Calculated properties

| Compound | Case | Functional | Remark | Result |
|---|---|---|---|---|
| amorphous SiO₂ with a methylated surface, used as a model of SiOCH, having 2.8 Si-CH₃ and 1.4 OH per square nanometer | reaction [C4H10O3P]* + Ru(PhEt)(Et-chd) → [C4H10O3P]Ru(PhEt)* + Et-chd (Ru(PhEt)(Et-chd) = (1-ethyl-1,4-cyclohexadiene)(ethylbenzene)ruthenium) at a full inhibitor layer of butylphosphonic acid (bound by BuPO3H2 + OH* → PC4H10O3* + H2O; 0.7 per nm²), 1.45 nm² periodic slab, gas held at 10 Pa | transition-state theory on r2SCAN+rVV10 | not checked against measurements; from a constrained structure, not a true saddle; one patch of a glass that a learned potential made; the constraint may raise the top; the products lie above the transition state; the slab may have a lower form; with estimated vibrations | log10 A (s⁻¹), reaction from the adsorbed state, 250 °C 12.6; decadic logarithm of the rate coefficient in s⁻¹ for reaction out of the adsorbed state at 250 °C -15.4 |
| a-Si₃N₄ surface bearing 4.3 NH₂ groups and 4.3 NH groups per nm² | reaction Ru(dmbd)(CO)3 → RuC9H10O3(NH2)* (in which the surface's Si-N bond parts, with what it took from the surface in brackets; Ru(dmbd)(CO)3 = tricarbonyl(2,3-dimethylbutadiene)ruthenium), 1.16 nm² periodic slab, gas held at 10 Pa | transition-state theory on r2SCAN+rVV10 | this method missed its lab check on sticking probabilities; its edge-sharing tetrahedra may be unusually reactive; one patch of a glass that a learned potential made; the slab has a lower form; with estimated vibrations | log10 A (s⁻¹), reaction from the adsorbed state, 250 °C 10.8; decadic logarithm of the rate coefficient in s⁻¹ for reaction out of the adsorbed state at 250 °C -6.4 |
| clean TiN(100) | reaction [C2H6N]* + MoCp2H2 → H* + [C2H6N]MoH(C5H5)2 (MoCp2H2 = bis(cyclopentadienyl)dihydridomolybdenum) at a full inhibitor layer of bis(dimethylamino)dimethylsilane (bound by SiMe2(NMe2)2 → SiC4H12N* + C2H6N*; 1.1 per nm²), 1.78 nm² periodic slab, gas held at 10 Pa | transition-state theory on r2SCAN+rVV10 | not checked against measurements; from a constrained structure, not a true saddle; its electronic state is in doubt; the true top may be higher; with estimated vibrations | log10 A (s⁻¹), reaction from the adsorbed state, 250 °C 12.3; decadic logarithm of the rate coefficient in s⁻¹ for reaction out of the adsorbed state at 250 °C -14.2 |
| bare W(110) surface | reaction [S]* + SiH3(NiPr2) → NiPr2* + [S]SiH3 (SiH3(NiPr2) = (diisopropylamino)silane) at a full inhibitor layer of butanethiol (bound by BuSH → C4H9* + S* + ½ H2; 2.7 per nm²), 1.48 nm² periodic slab, gas held at 10 Pa | transition-state theory on r2SCAN+rVV10 | not checked against measurements; from a constrained structure, not a true saddle; with estimated vibrations | log10 A (s⁻¹), reaction from the adsorbed state, 250 °C 13.1; decadic logarithm of the rate coefficient in s⁻¹ for reaction out of the adsorbed state at 250 °C -31.9 |
| a-HfO₂ with a surface OH coverage of 6.7 per nm² | reaction O-[C3H9Si]* + Hf(NMe2)4 → O-Hf(NMe2)3* + [C3H9Si]NMe2 (Hf(NMe2)4 = tetrakis(dimethylamido)hafnium) at a full inhibitor layer of chlorotrimethylsilane (bound by SiMe3Cl + H* → SiC3H9* + HCl; 2.5 per nm²), 1.19 nm² periodic slab, gas held at 10 Pa | transition-state theory on r2SCAN+rVV10 | not checked against measurements; an unconfirmed saddle; one patch of a glass that a learned potential made; other bonds change too; with estimated vibrations | log10 A (s⁻¹), reaction from the adsorbed state, 250 °C 7.3; decadic logarithm of the rate coefficient in s⁻¹ for reaction out of the adsorbed state at 250 °C -10.3 |
| bare Ru(0001) surface | reaction Ru(PhEt)(Et-chd) → Ru(PhEt)* + Et-chd* (Ru(PhEt)(Et-chd) = (1-ethyl-1,4-cyclohexadiene)(ethylbenzene)ruthenium) at a full inhibitor layer of acetylacetone (enol) (bound by Hacac → C5H7O2* + ½ H2; 2.5 per nm²), 1.57 nm² periodic slab, gas held at 10 Pa | transition-state theory on r2SCAN+rVV10 | not checked against measurements; from a constrained structure, not a true saddle; the inhibitors move aside, over an unknown barrier; with estimated vibrations | log10 A (s⁻¹), reaction from the adsorbed state, 250 °C 15.0; decadic logarithm of the rate coefficient in s⁻¹ for reaction out of the adsorbed state at 250 °C -23.7 |
| a-Al₂O₃ with a surface OH coverage of 7.2 per nm² | reaction O-[C3H9Si]* + Mo(MeCp)(CO)2(NO) → O-Mo(CO)2(NO)* + [C3H9Si]MeCp (Mo(MeCp)(CO)2(NO) = dicarbonyl(methylcyclopentadienyl)(nitrosyl)molybdenum) at a full inhibitor layer of (dimethylamino)trimethylsilane (bound by SiMe3(NMe2) + H* → SiC3H9* + C2H7N; 2.7 per nm²), less one molecule per cell,, 1.11 nm² periodic slab, gas held at 10 Pa | transition-state theory on r2SCAN+rVV10 | not checked against measurements; one patch of a glass that a learned potential made; the slab has a lower form; with estimated vibrations | log10 A (s⁻¹), reaction from the adsorbed state, 250 °C 13.1; decadic logarithm of the rate coefficient in s⁻¹ for reaction out of the adsorbed state at 250 °C -18.7 |
| bare Cu(111) surface | reaction HfCp(NMe2)3 → Hf(C5H5)(NMe2)2* + NMe2* (HfCp(NMe2)3 = (cyclopentadienyl)tris(dimethylamido)hafnium) at a full inhibitor layer of diethyl sulfide (bound by Et2S → C4H9S* + ½ H2; 2.7 per nm²), less one molecule per cell,, 1.48 nm² periodic slab, gas held at 10 Pa | transition-state theory on r2SCAN+rVV10 | not checked against measurements; an unconfirmed saddle; the inhibitors move aside, over an unknown barrier; with estimated vibrations | log10 A (s⁻¹), reaction from the adsorbed state, 250 °C 9.8; decadic logarithm of the rate coefficient in s⁻¹ for reaction out of the adsorbed state at 250 °C -1.3 |
| bare Mo(110) surface | reaction GaCl3 → GaCl2* + Cl* at a full inhibitor layer of butanethiol (bound by BuSH → C4H9S* + ½ H2; 5.9 per nm²), 1.54 nm² periodic slab, gas held at 10 Pa | transition-state theory on r2SCAN+rVV10 | not checked against measurements; from a constrained structure, not a true saddle; other bonds change too; the inhibitors move aside, over an unknown barrier; the top may be a constrained point on the way into the layer; with estimated vibrations | log10 A (s⁻¹), reaction from the adsorbed state, 250 °C 12.1; decadic logarithm of the rate coefficient in s⁻¹ for reaction out of the adsorbed state at 250 °C -6.6 |
| wurtzite-type CoO(0001) surface with a bridging OH coverage of 5.7 nm⁻² (model of the native oxide of Co) | reaction HfCl4 → HfCl3* + Cl* at a full inhibitor layer of butanethiol (bound by BuSH + OH* → C4H9S* + H2O; 5.7 per nm²), less one molecule per cell,, 1.40 nm² periodic slab, gas held at 10 Pa | transition-state theory on r2SCAN+rVV10 | not checked against measurements; from a constrained structure, not a true saddle; the top may be a constrained point on the way into the layer; with estimated vibrations | log10 A (s⁻¹), reaction from the adsorbed state, 250 °C 12.3; decadic logarithm of the rate coefficient in s⁻¹ for reaction out of the adsorbed state at 250 °C -2.4 |
| bare Co(0001) surface | reaction HfCl4 → HfCl3* + Cl* at a full inhibitor layer of acetylacetone (enol) (bound by Hacac → C5H7O2* + ½ H2; 2.7 per nm²), less one molecule per cell,, 1.47 nm² periodic slab, gas held at 10 Pa | transition-state theory on r2SCAN+rVV10 | not checked against measurements; from a constrained structure, not a true saddle; with estimated vibrations | log10 A (s⁻¹), reaction from the adsorbed state, 250 °C 13.1; decadic logarithm of the rate coefficient in s⁻¹ for reaction out of the adsorbed state at 250 °C 7.3 |
| amorphous WO₃ with 4.1 OH/nm² (model of the native oxide on W) | reaction [C2H5O]* + MoO2Cl2 → Cl* + [C2H5O]MoO2Cl at a full inhibitor layer of ethanol (bound by EtOH + OH* → C2H5O* + H2O; 3.4 per nm²), 1.46 nm² periodic slab, gas held at 10 Pa | transition-state theory on r2SCAN+rVV10 | not checked against measurements; from a constrained structure, not a true saddle; one patch of a glass that a learned potential made; the products lie above the transition state; with estimated vibrations | log10 A (s⁻¹), reaction from the adsorbed state, 400 °C 13.2; decadic logarithm of the rate coefficient in s⁻¹ for reaction out of the adsorbed state at 400 °C -2.8 |
| a-Ta₂O₅ with a surface OH coverage of 4.7 per nm² | reaction [C5H7O2]* + MoCl5 → Cl* + [C5H7O2]MoCl4* at a full inhibitor layer of acetylacetone (enol) (bound by Hacac + OH* → C5H7O2* + H2O; 3.1 per nm²), 1.27 nm² periodic slab, gas held at 10 Pa | transition-state theory on r2SCAN+rVV10 | not checked against measurements; a higher saddle may lie on the way; an unconfirmed saddle; one patch of a glass that a learned potential made; the slab has a lower form; with estimated vibrations | log10 A (s⁻¹), reaction from the adsorbed state, 400 °C 13.2; decadic logarithm of the rate coefficient in s⁻¹ for reaction out of the adsorbed state at 400 °C 1.8 |
| amorphous TiO2 with 4.1 OH per nm² | reaction O-H* + MoO2Cl2 → O-MoOCl2(OH)*, 1.46 nm² cell, gas at 10 Pa | transition-state theory on r2SCAN+rVV10 | this method missed its lab check on sticking probabilities; a lower path may exist; one patch of a glass that a learned potential made; with estimated vibrations | log10 A (s⁻¹), reaction from the adsorbed state, 250 °C 13.5; decadic logarithm of the rate coefficient in s⁻¹ for reaction out of the adsorbed state at 250 °C 1.5 |